* Mo(110) surface with a 1/2 ML (2×1) oxygen overlayer in threefold sites, surface Mo atom (bonded to H, O and 10 Mo, and to C of the adsorbate; 1.0 Å below the adsorbate-free surface's top heavy atom) beside intact adsorbed GaMe3, at a coverage of 0.89/nm²: PBEsol ΔSCF on r2SCAN+rVV10 geometries (remark: its lab check passed, but had no case like this; at best metastable, as a reacted form is lower) core-level Mo 3d5/2 binding energy (from the Fermi level, calibrated to one measured line) 228.14 eV, core-level Mo 3d5/2 binding-energy shift (relative to the substrate's own line) 0.24 eV